Simulation summary

DD-PBE0 on HSE06 geometries predicts that a complex of a vacancy and substitutional Be in cubic diamond (C) (charge -1, spin 1/2, about Cs symmetry, nucleus: C with 3 C at 1.51 to 1.53 Å, 2.69 Å from the atom with the most spin, mean of 2 alike) has an isotropic ¹³C hyperfine coupling a of 80.3 MHz, an axial ¹³C hyperfine coupling b (A∥ = a + 2b) of 15.5 MHz and a net spin on the atom (in its Voronoi cell) of 0.142 electrons. DD-PBE0 on HSE06 geometries gives a Si self-interstitial in beta-SiC (3C polytype, charge +2, spin 1, about C3v symmetry, nucleus: C with 4 Si at 1.87 to 1.91 Å, 4.74 Å from the atom with the most spin, mean of 6 alike) (remark: the ground state is unsure; the cell is far too small for this state) an isotropic ¹³C hyperfine coupling a of 9.14 MHz, an axial ¹³C hyperfine coupling b (A∥ = a + 2b) of 0.05 MHz and a net spin on the atom (in its Voronoi cell) of 0.005 electrons.